{"compound": "tetragonal Hf2 Sb1 W1", "space_group": "P4/mmm", "method": "DFT-PBEsol", "formation energy per atom [eV/atom]": -0.21}
{"compound": "In3AlNSb3", "space_group": "Cm", "method": "PET-OMat-S (machine-learned potential)", "formation energy per atom [eV/atom]": -0.06}
{"compound": "MgZnNa2F6", "space_group": "Fm-3m", "method": "PET-MAD-S 1.6 (machine-learned potential)", "formation energy per atom [eV/atom]": -3.10}
{"compound": "tetragonal Ga2 La1 Sc2", "space_group": "I4/mmm", "method": "DFT (r2SCAN)", "formation energy per atom [eV/atom]": -0.59}